At the B3LYP-D4/C-PCM level, the second transition state for Zn–Te bond cleavage in Zn(OH)(H2O)2-TeH (ZnTe cluster model) by H3PO4 in aqueous solution (3 further explicit waters, etchant at 1 mol/L, a path on which the metal first binds the new group; at this point: Zn-Te breaks) shows a Zn-Te distance (bond to the leaving group) of 3.563 Å and a magnitude of the imaginary frequency of 42 cm-1.